- S2Se2Sn7Te3 [R-3m], under biaxial strain of +1.2% in the (0001) plane: r2SCAN out-of-plane strain ε⊥ for the (0001) orientation -1.249 %
- OsPd8 [I4/mmm]: PBEsol+SOC density of states N(E) averaged over approximately EF ± 0.2 eV 1.621 states/eV per atom, largest single-site spin moment (m_max) 0.092 μB, largest absolute orbital contribution to an atom's magnetic moment 0.014 μB
- Fe5NiPt4 [Pmmm]: LDA (remark: without LO-TO splitting) highest phonon wavenumber at q = 0 (without LO–TO splitting) 269 cm⁻¹
- Ag2O4SiZn [Pc], under biaxial strain of -0.8% in the (001) plane: r2SCAN effective mass of electrons 0.34 m_e
- BeMg2Te5Zn2 [I-4m2]: HSE06 lattice constant a 4.323 Å, cell length c 31.34 Å, theoretical density 4.686 g/cm3, average nearest-neighbour interatomic distance 2.647 Å, shortest center-to-vertex distance in the Be coordination polyhedron 2.521 Å, first-shell Be bond distance (max.) 2.521 Å
- P3Cl14Br [I4/m]: r²SCAN0 calculated Eg (direct) 3.809 eV
- MoSSe [P3m1]: HSE06+D3(BJ) calculated Eg (direct) 1.440 eV
- ordered Mg0.5Cd0.5Se [Amm2], under biaxial strain of +1% in the (100) plane: SOGGA median ħω of optical transitions 5.291 eV, E_strained − E_unstrained 0.400 meV/atom, ⟨σ∥⟩ (tension positive) 0.332 GPa
- Br3PbRb [R-3c]: DD-RSH-CAM calculated Eg (direct) 3.680 eV
- ScZr5 [Cm], at 1 GPa: r2SCAN lattice constant a 11.66 Å, unit-cell parameter b 3.236 Å, cell length c 7.610 Å, theoretical density 5.953 g/cm3, average nearest-neighbour interatomic distance 3.152 Å, shortest center-to-vertex distance in the Sc coordination polyhedron 3.152 Å
- LaTaO4 [I41/a], at 15 GPa: PBEsol mh* (harmonic average over directions) 2.039 m_e
- 27H-CSi, -0.5% uniaxial deformation along [11-20]: r2SCAN E_strained − E_unstrained 0.406 meV/atom, stress along the uniaxial loading direction (positive for tension) -2.526 GPa